Formula & Space group & System & Functional & Remark & E_form [eV/atom] \\
\hline
MoW₃ & R3̄m & - & PET-OMAD-S (machine-learned potential) & - & 0.00 \\
InScSTe₂ & - & 2D sheet & r2SCAN & doubtful: it includes the strain energy of another functional's geometry & -1.05 \\
CoNi₂Cu & P3m1 & - & PET-OMat-S (machine-learned potential) & - & 0.05 \\
MgZnCd₂O₄ & Pmma & superlattice with a 2 + 2 repeat & SevenNet-0 (machine-learned potential) & - & -1.43 \\
TiMoSi₂ & P6̄m2 & - & PET-OMAD-S (machine-learned potential) & - & -0.43 \\
NaAgO & Pmmm & 1 + 1 superlattice & LDA & - & -0.93 \\
ZrTiSe₂S₂ & P3m1 & superlattice with a 4 + 4 repeat & PBE+D3(BJ) & - & -1.36 \\
La₄BiSbO₄ & P4/mmm & superlattice with a 1 + 1 repeat & r2SCAN & - & -2.99 \\